hexagonal Ti3Se4 (#176), point defect Mo_Ti, 1 of 12 replaced | r2SCAN | a-axis lattice constant: 9.899 Å | length of lattice vector c: 3.583 Å | ⟨d⟩ from the doped site to its 6 NNs: 2.611 Å | relative change in volume per atom: -0.735 %
monoclinic Mo3VS6Se2 (#8), neutral point defect Va_Mo (next to 2 S and 4 Se), 24-atom cell, chemical potentials of the pure elements | LDA (remark: doubtful: it includes the strain energy of another functional's geometry) | ΔE_f: 5.53 eV
tetragonal IrPdCo2Si2 (#99) | PBEsol | total magnetic moment per atom: 0.13 μB per atom
orthorhombic Sc3IrO7 (#20), neutral point defect Sc_Ir, periodic cell with 44 atoms | PBEsol (remark: not the ground state) | density of states N(E) averaged over approximately E_F ± 0.4 eV: 0.324 states/eV per atom | spin polarization around the Fermi energy: -6.95 % | cell spin magnetic moment: 5.481 μ_B | largest local spin magnetic moment μ_spin: 0.765 μ_B
monoclinic Hf3ZrS2Se6 (#6), two-dimensional crystal, number of layers: 2 | rVV10 | theoretical energy band gap: 0.57 eV
RuPtNi2Al2, (110) thin film, thickness: approx. 8 Å | HSE06 | workfunction: 4.83 eV
monoclinic ZnInGeAs3 (#8) | r2SCAN+D3(BJ)-ATM | formation enthalpy: -0.24 eV per atom
MoNi2Si2 (P4/mbm), (100) surface, 6.7 Å film | LDA (remark: doubtful: it includes the strain energy of another functional's geometry) | surface energy: 2.64 J/m²
pseudobrookite Sc2TiO5, (010) surface plane, 10.2 Å thick layer | r2SCAN+D3(BJ) | IP: 7.12 eV
rhombohedral Mn2ZnC (#166) | HISS | density of states N(E) averaged over approximately E_F ± 0.2 eV: 0.258 states/eV per atom | spin polarization around the Fermi energy: -6.94 % | largest local spin magnetic moment μ_spin: 3.000 μ_B
orthorhombic CaAgGe2 (#62) | HSE06 | density of states N(E) averaged over approximately E_F ± 0.4 eV: 0.222 states/eV per atom
tetragonal YbNi2P2 (#139), (100) surface plane, 9.6 Å thick layer | HSE06 (remark: doubtful: it includes the strain energy of another functional's geometry) | surface energy: 1.38 J/m²